DFT results

freestanding (001)-oriented ZrO2 thin film 6 cation layers thick, cut from the ferroelectric orthorhombic Pca2_1 phase, bulk polarization along c, 1×2 supercell (53 Å²) containing 2 Dy in place of Zr in the central layers and 1 O vacancy, with 2 OH⁻ bound to the positive termination and as many H⁺ to the negative; one-shot HSE06 on r2SCAN+rVV10 orbitals and geometries (remark: not checked against measurements; the doped film is only metastable; includes a rearrangement of a face); solution energy per Dy, taking up bixbyite Dy2O3 and giving off monoclinic ZrO2 -0.153 eV per Dy